Within r2SCAN+rVV10, a freestanding ZrO2 membrane with (-101) faces and 8 cation layers, derived from the monoclinic P21/c polymorph (with 1 NH in place of 1 O per face in a 35 Å² surface unit cell) (remark: not checked against measurements) is found to have a σ_surf along the 5.23 Å cell vector (tension-positive convention) of -1.88 N/m, a tension-positive surface stress at right angles to the cell's 5.23 Å side of 4.20 N/m and a magnitude of the surface shear stress along the 5.23 Å cell edge of 0.01 N/m.